First-principles data

crystal; symmetry; case; theory; remark; result
InGaZnO4; P2/m; Pt on Ga's site, with its cations ordered, net spin 1 μB at charge +2 and 0 μB at charge +1; DD-r2SCAN; -; "generalised configuration coordinate offset ΔQ between the +2 and +1 charge states 2.97 amu^½ Å; largest single-atom relaxation between charge states +2 and +1 0.13 Å"
α-cristobalite SiO₂(101) surface with 4.9 single silanol groups per nm²; -; band of the antisymmetric deformation of CH3 bonded to C (12 modes per cell) at the reacting site after the step O-H* + Mo(NtBu)2(NMe2)2 → O-Mo(NtBu)2(NMe2)* + HNMe2, in-plane cell area of 1.6 nm²; r2SCAN+rVV10; "such values missed their lab check in r2SCAN+rVV10; the product may have lower forms"; "ν̃_harm of the band's lowest-wavenumber component 1454 1/cm; highest harmonic frequency in the band 1503 1/cm"
F-terminated α-Al₂O₃(0001) (10.2 F/nm²); -; ligand transfer F* + HCl → Cl* + HF, which hands Cl to a top Al atom (originally bonded to 2 O and 2 F), surface area of 1.37 nm² per cell; r2SCAN+rVV10; "this method missed its lab check on barriers; no saddle was found; the starting site has a lower form"; "E_a from the adsorbed state 0.65 eV; overall energy barrier, desorption included (largest energy rise from any state to any later state) 0.65 eV"
H-covered Cu(110) at a coverage of 5.6 H atoms/nm², starting from the clean surface; -; surface area of 0.72 nm² per cell; r2SCAN+rVV10; -; number of severed backbonds in the slab cell 0.0
tetragonal zirconium(IV) oxide; -; As_O defect, Δμ_i = 0 for all elements, relative to the elemental phases; hybrid DFT (HSE06); "an unsure finite-size correction; not checked against measurements"; "formation energy with the Fermi level at midgap 5.55 eV; favored charge state for the Fermi level at the gap center 7 e; formation energy E_f of the defect with charge +7 for a Fermi level at the top of the valence band -14.53 eV"
reaction 7/2 [AlH(CH3)2]2(g) + 1/3 [CuCl]3(g) → CuAl2(s) + 4 Al(CH3)3(g) + Al(CH3)2Cl(g) + 7/2 H2(g); -; -; RPBE//rev-vdW-DF2; this method missed its lab check, putting depositions too far uphill; "E_elec(products) − E_elec(reactants) 0.25 eV; reaction free energy at 200 °C with each gas at 1 bar -3.14 eV; reaction free energy at 300 °C with each gas at 1 bar -3.78 eV; reaction free energy at 400 °C with each gas at 1 bar -4.43 eV"
Si(111) surface with each topmost Si atom bonded to one H atom; -; etch step (*Si)SiH2Cl + HF(g) + H2O(g) → *SiH + H2O(g) + SiH2ClF(g) (HF breaking the last Si-Si back bond, with H2O as the proton's relay), simulation cell of 1.15 nm²; HSE06-D3(BJ)//r2SCAN+rVV10; r2SCAN+rVV10 missed its lab check on barriers; "E_a (from the adsorbed state) 1.17 eV; transition state energy E_TS referenced to the free reactants 0.48 eV; reverse barrier from the adsorbed products 1.75 eV; overall activation energy (maximum energy rise from any state to any later state, desorption included) 1.19 eV"
clean GaAs(001) β2(2×4); -; "reaction GaCl3(g) → GaCl2* + Cl* (dissociative adsorption; GaCl2 goes to the Ga atom and Cl to the As atom) at a threefold atom at the trench's edge and the dimer atom that it bears (bare Ga and bare As), A = 2.55 nm² per surface cell"; rev-vdW-DF2//r2SCAN+rVV10; "not checked against measurements; one fragment hasn't reached its own site; other bonds change too"; ΔE_rxn from the separated reactants to the product 0.02 eV
C vacancy near the interface of SiO2 on 4H-SiC(11-20); -; 5.3 Å inside the 4H-SiC as measured from interface 2, site with 4 bonds to Si; hybrid DFT (HSE06); "one site in one model; this method missed its lab check"; Fermi-contact term A_iso for Si-29, atom of highest spin density, q = +1 -121.8 MHz
monoclinic HfO2; P21/c; Ru on Hf's site, charge +2, spin 1, about C1 symmetry, nucleus: O with 1 Ru at 2.11 Å, 3 Hf at 2.21 to 2.29 Å and 2 O at 2.38 to 2.39 Å, 2.11 Å from the atom with the most spin; r2SCAN on HSE06 geometries; in a test radical the isotropic part was over 25% off the all-electron value; "¹⁷O Fermi contact term 1.55 MHz; ¹⁷O dipolar hyperfine coupling T (A∥ = a_iso + 2T) 4.09 MHz"
O atom at the [11̄00]-axis symmetric tilt grain boundary on the (112̄2) plane of hcp Ru; -; 0.95 nm² per solute atom; DFT (r2SCAN); this method missed its lab check; impurity segregation energy at the preferred site with respect to an interstitial position in bulk Ru (negative = exothermic) -0.67 eV
freestanding (010)-oriented antipolar Pbca Hf₀.₅Zr₀.₅O₂ thin film with a thickness of 6 cation layers; -; Miller indices referred to a 10.0 × 5.2 × 5.1 Å cell, alternating Hf and Zr planes, 5 H₂O adsorbed per 51 Å² cell on each surface; r2SCAN+rVV10; "not checked against measurements; some molecules are loosely bound and turn easily; sensitive to the arrangement of H"; "interlayer spacing between cation layers 1 and 2 (numbered from the surface with the higher vacuum level) 2.635 Å; interlayer spacing between cation layers 2 and 3 (numbered from the surface with the higher vacuum level) 2.620 Å; interlayer spacing between cation layers 3 and 4 (numbered from the surface with the higher vacuum level) 2.620 Å; interlayer spacing between cation layers 4 and 5 (numbered from the surface with the higher vacuum level) 2.619 Å; interlayer spacing between cation layers 5 and 6 (numbered from the surface with the higher vacuum level) 2.634 Å"
CH₃CH₂CH₂CH₂ adsorbate on Ir(111); -; -; rev-vdW-DF2; -; "net charge of the adsorbed species by Bader analysis -0.02 e; ΔΦ_ads at an area of 1.03 nm² per adsorbate -0.74 eV; top harmonic vibrational frequency of the adsorbed species 3009 1/cm"
O-site N in amorphous In-Ga mixed oxide ([In]:[Ga] = 1:1); -; -; hybrid DFT (HSE06); "a learned potential made the glass; not checked against measurements, and a related check on crystals missed; a single hole may be bound too weakly"; "σ of ε(+1/0) over sites 0.56 eV; σ of ε(0/-1) over sites 0.35 eV; standard deviation of ε(+1/0) − E_VBM across sites 0.59 eV; standard deviation of ε(0/-1) − E_VBM across sites 0.33 eV"
oxygen vacancy near the interface between a HfO₂/SiO₂ stack and Si₀.₇₅Ge₀.₂₅(001) strained to the silicon lattice; -; 2.6 Å into the amorphous SiO2 from interface 1, the upper (001) face of Si0.75Ge0.25 against SiO2, total charge 0, reaction: among the atoms of Si-Si + H2, a step that breaks H-H and forms Hf-O, Si-H and Si-H; HISS + transition-state theory with a kT/h prefactor; "one path at one site in one model; a more direct path may be much lower; the reactants have a lower arrangement; not checked against measurements"; "lg(k_f/s⁻¹), ZPE-corrected, at 125 °C -7.5; lg(k_f/s⁻¹), ZPE-corrected, at 400 °C 1.1"
dissociative ionization of gaseous GaFCl into GaF + Cl⁺ + 2 e⁻ by electron impact; -; -; CCSD(T)//ωB97X-D3(BJ); not checked against measurements; thermodynamic threshold energy at 0 K 14.69 eV
gas-phase reaction TaCl4(NMe2) → TaCl4 + NMe2; -; -; a collision-limit estimate on PBE0-D3(BJ); not checked against measurements; "log10 of an upper bound on the high-pressure rate constant in s⁻¹ at 200 °C -13.4; log10 of an upper bound on the high-pressure rate constant in s⁻¹ at 300 °C -7.7; log10 of an upper bound on the high-pressure rate constant in s⁻¹ at 400 °C -3.8"
AlH2(iPr-amd) adsorbed on Al/Co-terminated CoAl(110); -; iPr-amd: N,N'-diisopropylacetamidinate; optB88-vdW//rev-vdW-DF2; the same calculation in rev-vdW-DF2 missed its lab check on binding energies; "Gibbs free energy change on adsorption (harmonic) at 200 °C and 10 Pa -2.43 eV; Gibbs free energy change on adsorption (harmonic) at 300 °C and 10 Pa -2.14 eV; Gibbs free energy change on adsorption (harmonic) at 400 °C and 10 Pa -1.85 eV"
reaction Al(C2H5)3Cl* + ScCp2* → Sc(C2H5)Cp2* + Al(C2H5)2Cl* on Al/Sc-terminated Al3Sc(111); -; -; r2SCAN+rVV10//rev-vdW-DF2; this method puts whole depositions too far uphill; reaction energy with each species adsorbed separately -0.30 eV
gaseous tris(methylcyclopentadienyl)yttrium (Y(MeCp)3); -; "C atom (bonded to H, 2 C and Y; C-C 1.41 to 1.42 Å, C-Y 2.65 Å; one of 6 alike), isolated, in vacuum"; r2SCAN on r2SCAN+rVV10 geometries; -; "Bader charge on C in the ground state -0.25 e; Q_Bader of C (final state, incl. core-hole charge) -1.28 e; full span of initial-state C 1s XPS shifts within the set of like atoms (highest − lowest) 0.06 eV"
diffusion of the Al vacancy along the metastable form of the coincidence interface of IrAl(110) with O-terminated α-quartz SiO2(0001); -; matched at 10:6 surface cells, rotated by 0°, SiO2 strained by 1.4% and -0.6%; DFT (r2SCAN); "this method missed its lab check; an idealized interface; the clean interface may be only metastable"; "ΔE_m ([001]) 3.28 eV; ΔE_m ([11̄0]) 3.09 eV; lowest activation energy for migration along the boundary minus that in the bulk 0.58 eV; migration barrier in the easiest direction minus the bulk's, plus the segregation energy 1.55 eV"
gaseous SiF3O⁺; -; triplet, cation of: trifluorosiloxy radical; ωB97X-D3(BJ); -; "Hirshfeld charge on Si 0.88 e; Hirshfeld charge on O 0.39 e; Hirshfeld charge on each F atom -0.09 e; integrated spin density on the Si atom (Hirshfeld partitioning) 0.05; integrated spin density on the O atom (Hirshfeld partitioning) 1.91; Hirshfeld spin population per F atom 0.01"
O at the Σ3 (112) coherent twin (symmetric tilt about [11̄0]) in bcc Mo; -; at interstitial sites, 2.74 atoms nm⁻² of solute; r2SCAN + Landauer transport; "this method missed its lab check on pure metals' clean boundaries; may not be converged"; "segregation-induced change in GB specific resistance 0.19 fΩ m²; specific resistance 0.850 fΩ m²; mean probability of electron backscattering at the interface 50.5 %; area-normalized Landauer conductance 0.5941 ×10¹⁵ S/m²"
In-Ga-Zn oxide (amorphous, 4:2:3 metal atomic ratio); -; "In atom (with a share of the trapped electrons; neighbours O at 2.16, 2.22 and 2.26 Å; H at 2.28 Å; nearest metal In at 2.80 Å; 1.71 Å from the defect) at an O vacancy holding one H (charge -1; as H on metal; the missing O was bonded to 2 In and 1 Zn; nearest metals In at 1.7 Å, In at 2.1 Å, Zn at 2.1 Å, In at 3.4 Å and In at 3.5 Å)"; HSE06 on r2SCAN geometries; "such values missed their lab check, which had only other elements; a learned potential made the glass; metals trap two of the electrons, and in HSE06 such forms are almost never as stable as charge +1"; "¹¹⁵In quadrupole coupling C_Q (eQV_zz/h) -381 MHz; electric-field-gradient (EFG) asymmetry η 0.20"
P42/nmc-phase ZrO₂ whose cation sites are 6.25% Cr and whose O sites are 1.56% vacant, the vacancies compensating the dopant; -; no applied stress, one SQS realization with cell contents Zr₃₀Cr₂O₆₃; hybrid DFT (HSE06); "not checked against measurements; the tetragonal cell is distorted, and is tetragonal only on average"; "shortest lattice parameter of the pseudocubic cell 5.075 Å; intermediate pseudo-cubic cell parameter 5.087 Å; longest pseudocubic lattice constant 5.210 Å"
rutile TiO2; -; (100) film strained 25% of the way to the lattice of RhO2, space group Pnnm, the ideal rutile cell's axes; PBEsol on r2SCAN+rVV10 geometries; not checked against measurements; "mean Born effective charge Z*_aa of Ti 6.39 e; mean Born effective charge Z*_bb of Ti 6.35 e; average c-axis Born charge of titanium 7.63 e; mean Born effective charge Z*_aa of O -3.19 e; mean Born effective charge Z*_bb of O -3.18 e; average c-axis Born charge of oxygen -3.82 e"
bare Co(0001) surface; -; "surface Co atom (bonded to 9 Co, and to N of the adsorbate; 0.2 Å above the adsorbate-free surface's top heavy atom) beside the adsorbed product of the step aniline → NHPh* + H* (aniline dissociates at a bond to H), adsorbate coverage of 1.19 per nm²"; PBEsol ΔSCF on r2SCAN+rVV10 geometries; "its lab check passed, but had no case like this; its calibration, in a metal, may not carry over; the product may have lower forms; about the mean of a spin-split line"; Co 2p3/2 core-level binding energy relative to E_F (calibrated against one experimental peak) 778.26 eV
a free-standing (100) film of 6 cation layers cut from polar orthorhombic (Pca21) HfO2; -; polar axis c, 1×2 cell, bare, doped with 2 Y for Hf and 1 O vacancy per 51 Å² cell, dopants in the second cation layer; PBEsol on r2SCAN+rVV10 geometries; "the same calculation in r2SCAN+rVV10 missed its lab check; the doped film is only metastable with the dopants in the middle"; E_seg(Y) relative to the slab's central layers (negative means segregation is preferred) -0.185 eV per Y